According to r2SCAN, strontium zinc oxide [No. 152] has a no of 1.905 and a refractive index for polarisation parallel to the c-axis of 1.911.